*CH3CHC(O)CHCHCCH → *CH2CHC(O)CHCHCCH + *H over Mo(110) by r2SCAN+rVV10//rev-vdW-DF2 (remark: not checked against measurements) => reaction energy at infinite separation of the adsorbed species -0.68 eV
amorphous SiO2 surface bearing 4.1 OH groups per nm², reaction OH* + HCOOH → O2CH* + H2O, surface cell area 1.45 nm² by HSE06-D3(BJ)//r2SCAN+rVV10 (remark: not checked against measurements; one patch of a glass that a learned potential made; other bonds change too; the slab has a lower form) => E(adsorbed products) − E(separated reactants) -0.45 eV, net reaction energy with reactants and products at infinite separation 0.09 eV, product desorption energy 0.54 eV
the reaction CH3C(CH2)NC(CH2)N* → CH3CCH2* + CH2C(N)N* on Ni/Si-terminated NiSi(111) by RPBE//rev-vdW-DF2 (remark: not checked against measurements) => reaction energy at infinite separation of the adsorbed species -0.83 eV
clean Ru(0001), reaction Ru(acac)2(CO)2 → Ru(acac)(CO)2* + acac* (Ru(acac)2(CO)2 = bis(acetylacetonato)dicarbonylruthenium) at a full inhibitor layer of (dimethylamino)trimethylsilane (bound by SiMe3(NMe2) → SiC5H14N* + ½ H2; 1.9 per nm²), surface cell area 1.57 nm² by rev-vdW-DF2//r2SCAN+rVV10 (remark: not checked against measurements; the inhibitors move aside, over an unknown barrier) => E(adsorbed products) − E(separated reactants) -0.16 eV
reaction AlCpCl* → AlCl* + (Cp)* on Al-terminated Al3Ti(110) by r2SCAN+rVV10//rev-vdW-DF2 (remark: this method puts whole depositions too far uphill) => reaction energy at infinite separation of the adsorbed species 0.45 eV
bare Rh(111), reaction BuSH → C4H9S* + H* (by C-H scission; BuSH = butanethiol), 0.99 nm² cell by r2SCAN+rVV10 (remark: not checked against measurements; r2SCAN+rVV10's magnetism here may be an artefact) => ΔEr for forming the adsorbed products from the non-interacting reactants, with the surface annealed -1.89 eV
the reaction CH3C(O)NCH2* + O* → CH3C(O)NCH* + OH* on Ir(111) by rev-vdW-DF2 (remark: not checked against measurements) => reaction energy at infinite separation of the adsorbed species 0.47 eV
surface reaction CH3N(CH2)CHCHN(CH2)CH2* → CH3N(CH)CHCHN(CH2)CH2* + H* on the Ni-terminated δ-Ni2Si(100) surface (axes b < a < c) by rev-vdW-DF2 (remark: not checked against measurements) => reaction energy at infinite separation of the adsorbed species 0.45 eV
the reaction MoI4* + SiCl3* → MoI3* + SiCl3I* on Si-terminated hexagonal MoSi2(10-11) by rev-vdW-DF2 (remark: this method puts whole depositions too far uphill; the surface itself rearranges) => reaction energy at infinite separation of the adsorbed species 0.55 eV
N atom transfer from adsorbed HCN to the Si-terminated Mo3Si(110) surface, leaving CH* by RPBE//rev-vdW-DF2 (remark: not checked against measurements) => reaction energy at infinite separation of the adsorbed species -0.01 eV